First-principles data

* TiAgGa2 (P-6m2): DFT-PBEsol volume 16.0 Å³/atom
* trigonal ordered Ga0.5Al0.5As (P3m1, No. 156), at 8 GPa: PET-OMat-S+D3(BJ) (machine-learned potential) volume 20.8 Å³/atom